Calculated properties

Compound, Symmetry, Case, Theory, Remark, Result
gaseous Mg(OEt)2, -, name: diethoxomagnesium, binary-encounter-Bethe (BEB) theory on Hartree-Fock orbitals with an ωB97M-V threshold, not checked against measurements, total electron-impact ionization cross section at 70 eV 16.8 Å²; total electron-impact ionization cross section at 100 eV 16.5 Å²; total electron-impact ionization cross section at 200 eV 13.3 Å²; total electron-impact ionization cross section at 500 eV 7.89 Å²; total electron-impact ionization cross section at 1000 eV 4.80 Å²
LiCaGe2, "Pnma, no. 62", "r2SCAN structure, axes b < a < c", r2SCAN + SOC, -, "resistivity–mean free path product for transport along a, constant-λ approximation 38.9 ×10⁻¹⁶ Ω m²; (ρ₀λ)_b, constant mean free path 17.6 ×10⁻¹⁶ Ω m²; resistivity–mean free path product for transport along c, constant-λ approximation 51.0 ×10⁻¹⁶ Ω m²; resistivity-mean free path product ρλ in the constant-λ approximation (from the orientationally averaged conductivity) 29.4 ×10⁻¹⁶ Ω m²"
Hf[N(CH3)2]4 adsorbate on HfN(100) with mixed Hf/N termination, -, -, detailed balance with unit sticking on rev-vdW-DF2, this method missed its lab check on binding energies; the program warned about an electronic state, log10 of the desorption rate constant in s⁻¹ at 200 °C -9.9; log10 of the desorption rate constant in s⁻¹ at 300 °C -4.2; log10 of the desorption rate constant in s⁻¹ at 400 °C -0.2
a free-standing (101) film of 4 cation layers cut from polar orthorhombic (Pca21) HfO2, -, "polar axis c, with 3 H2O taken up on each face and 1 × (H⁺ taken off on the positive face and H⁺ added on the negative face) per 36 Å² cell", HSE06 on r2SCAN+rVV10 geometries, not checked against measurements; sensitive to the arrangement of H, vacuum level of the positively polarized surface relative to the negatively polarized surface 1.26 eV; shift in bulk-based ionization potential from the bare-slab value (averaged over both surfaces) -0.23 eV
monoclinic zirconium dioxide, "P2_1/c, no. 14", "tin substituting for zirconium (Sn_Zr), charge -2, atom: Sn with 7 O at 2.14 to 2.60 Å, part of the defect", r2SCAN ΔSCF, "such values missed their lab check, which had only other elements", Sn 3d core-level binding energy shift relative to substitutional Sn on the Zr site in charge state 0 -2.23 eV; Sn 3d initial-state CLS vs. Sn_Zr (q = 0) -2.01 eV; final-state contribution to the Sn 3d core-level shift relative to Sn on the Zr site in charge state 0 -0.22 eV
short-circuited TiC(111)/AlN(0001)/TiC(111) capacitor with a wurtzite film and Ti-terminated electrodes, -, "8 cation planes thick, rock-salt TiC strained to fit the film, abrupt single-domain model", r2SCAN+rVV10, not checked against measurements, minimum in-plane principal strain applied to the electrode to match the film (positive for tension) 1.5 %; algebraically larger principal strain of the electrode made commensurate with the film (compression negative) 1.5 %
the aqueous oxidation of the In-As bond of In(OH)2(H2O)-AsH2 (a cluster model of InAs) by Cl2, -, "3 further explicit waters, etchant at 1 mol/L, multistep oxidation", ωB97M-V/SMD//B3LYP-D4, "this method missed its lab check; the change with temperature is unreliable; the metal has fewer neighbors than in many solids, so may react far more easily than its film; the metal may hold too few waters; ωB97M-V's barriers on metals are below measured ones", Gibbs free energy of activation ΔG‡ at 80 °C for the greatest climb from the reactants or any previously reached minimum 43.8 kJ/mol; lg(k/s⁻¹) per bond from Eyring theory at 80 °C and c(etchant) = 1 mol/L 6.4
aqueous [Zn(C2H2N3)(H2O)5]⁺, -, "octahedral, singlet, ligand bound by 1 ring N; ligand, in any protonation state: 1,2,4-triazole", B3LYP-D4/C-PCM with no outer waters, -, internuclear distance between the most positively charged H and the O bonded to it 0.971 angstrom; zero-point energy 449.0 kJ/mol; zinc coordination number (CN) 6
elemental silver (Ag), "Fm-3m, no. 225", substitutional iridium atom (Ir_Ag), DFT (r2SCAN), -, relaxation volume V_rel calculated with a supercell of 216 lattice sites -4.5 Å3; d_min(defect–Ag) 2.86 angstrom; Bader charge on the Ir point-defect atom -0.46 e
bare Mo(110) slab, -, "reaction [C4H9O3P]H* + HfCl4 → [C4H9O3P]HfCl3* + HCl at a full inhibitor layer of butylphosphonic acid (bound by BuPO3H2 → PC4H10O3* + ½ H2; 5.9 per nm²), less one molecule per cell,, 1.54 nm² cell, gas at 10 Pa", transition-state theory on optB88-vdW//r2SCAN+rVV10, not checked against measurements; a higher saddle may lie on the way; a lower path may exist; the reference layer relaxed to a lower form; with estimated vibrations, Arrhenius activation energy of the reaction from the adsorbed state at 250 °C 2.39 eV; log10 of the rate constant from the adsorbed state in s⁻¹ at 250 °C -10.6; log10 of the reaction probability per surface collision at 250 °C -23.0
third transition state in the aqueous cleavage of the Si-N bond of Si(NH2)3-N(CH3)SiH3 (a cluster model of SiCN) by water (helped by H3PO4), -, "3 further explicit waters, etchant at 1 mol/L, associative path; at this point: 2 H transfers", B3LYP-D4/C-PCM, -, d(Si–N) for the bond to the leaving group 1.728 angstrom; modulus of the imaginary frequency ω_i 974 cm⁻¹
H3PO4-assisted hydrolysis of the Si–N bond in the silicon nitride cluster model Si(NH2)(OH)2-NH2 in aqueous solution, -, "3 further explicit waters, etchant at 1 mol/L, associative path", ωB97M-V/C-PCM//B3LYP-D4, this method missed its lab check; the change with temperature is unreliable; ωB97M-V's Si-N barriers are far below those from measured etch rates, lg(k/s⁻¹) per bond from Eyring theory at 80 °C and c(etchant) = 1 mol/L 9.9; lg(k/s⁻¹) per bond from Eyring theory at 160 °C and c(etchant) = 1 mol/L 8.8
the gas-phase reaction [Al(vinyl)Cl2]2 → 2 Al(vinyl)Cl2, -, -, a collision-limit estimate on r2SCAN-D4//PBE0-D3(BJ), not checked against measurements, upper bound on log10(k∞/s⁻¹) at 200 °C 6.1; upper bound on log10(k∞/s⁻¹) at 300 °C 8.4; upper bound on log10(k∞/s⁻¹) at 400 °C 10.1
amorphous SiCN:H with a hydrogen content of 21 at.% (simulation cell Si46N32C26H28), -, "one He atom, at one cell's bottleneck, in a ring of 10 Si, 6 C and 4 N atoms, centred 1.73 Å from the nearest atom of the undisturbed glass, closest contact He to H 1.93 Å", r2SCAN+rVV10, not checked against measurements; the glass is a bond-switching model, "E_a for permeation (highest transition state on the easiest route through the glass vs. the free gas) 0.20 eV; E_TS − E_min for diffusion (TS: highest point of the easiest path through the glass, min: lowest-energy site) 0.22 eV; ZPE correction to the permeation barrier 0.04 eV"
L12 Al3Zr, Pm-3m, -, RPBE, not checked against measurements, "S_F, summed over both spins 31.5 Å⁻²; average Fermi velocity 8.62 ×10⁵ m/s; density of states at the Fermi level 0.441 states/(eV atom)"
bare Ru(0001), -, "reaction [C4H9S]* + AlCl3 → Cl* + [C4H9S]AlCl2 at a full inhibitor layer of butanethiol (bound by BuSH → C4H9S* + ½ H2; 5.7 per nm²), 1.57 nm² cell", rev-vdW-DF2//r2SCAN+rVV10, not checked against measurements; the separated products may be too high, ΔE_rxn (separated reactants → separated products) 1.29 eV